| compound | symmetry | system | method | remark | result | lab value |
|---|---|---|---|---|---|---|
| CsCl-type RuGa | - | - | PBEsol | without LO-TO splitting | highest-frequency Γ mode without LO–TO splitting 223 cm-1 | - |
| beta-LiPb | - | - | PBE | - | bulk modulus B 32 GPa | - |
| Sb$_3$AlP$_4$ | P$\bar{4}$m2, No. 115 | - | PBEsol | - | formation energy per atom 0.21 eV/atom | - |
| AlBN$_2$ | P$\bar{4}$m2, No. 115 | - | PET-OMAD-S (machine-learned potential) | - | bulk modulus B 262 GPa | - |
| B4PN3 | P-43m | - | PBEsol | - | bulk modulus B 288 GPa | - |
| Mo-Ru-Cu compound Mo$_2$RuCu | P4mm, No. 99 | - | r2SCAN | - | crystal density 10.43 g/cm^3; mean distance to the closest neighbouring atom 2.626 Å; lattice parameter a 3.181 Å; lattice constant c 5.612 Å; average Mo-site bond length (14 nearest neighbors) 2.839 Å | - |
| TiNiGe half-Heusler | - | - | PBEsol | - | crystal density 6.807 g/cm^3; mean distance to the closest neighbouring atom 2.421 Å; lattice parameter a 5.592 Å; average Ni-site bond length (8 nearest neighbors) 2.421 Å | TiNiGe (NiTiSi type, Pnma): density = 7.11 g/cm³ (293 K, X-ray density, X-ray diffraction) |
| zinc-blende GaP | F-43m | - | PBEsol | - | directionally averaged hole effective mass (harmonic mean) 0.206 m_e; shear modulus (VRH average) 53.16 GPa; Hill Young's modulus E$_H$ 132.1 GPa; elastic modulus C$_{11}$ 135.0 GPa; elastic modulus C$_{12}$ 60.71 GPa; elastic modulus C$_{44}$ 67.59 GPa | hole mass = 0.67 m_e (sphalerite), shear modulus = 58 GPa (zincblende, isotropic polycrystal average), Young's modulus = 140 GPa, C11 = 140.5 GPa (zinc blende, 300 K), C12 = 62.53 GPa (zincblende, single crystal, 300 K, n-type, 1-8e16 cm-3), C44 = 70.47 GPa (zincblende, single crystal, 300 K, n-type, 1-8e16 cm-3) |
| rubidium azide (RbN$_3$) | P4/mmm, No. 123 | - | PBEsol0 | - | calculated direct gap E$_g$,dir 5.673 eV | - |
| zinc blende cadmium(II) selenide | - | +2.4% equibiaxial strain in (111), other strain components zero | PBE0@PBE | - | calculated energy gap 1.88 eV | unstrained CdSe (zincblende, F-43m): band gap = 1.7 eV (300 K) |
| titanium (Ti) | P6/mmm, No. 191 | under an applied pressure of 3 GPa | GFN1-xTB (tight binding) | - | lowest q = 0 optical phonon frequency ν$_{opt}$ (minus sign if imaginary) -49.22 cm-1 | - |
| ScAlN2 | R-3m | -1.6% biaxial strain in the (0001) plane | GLLB-SC | - | average electron effective mass 0.41 m_e | - |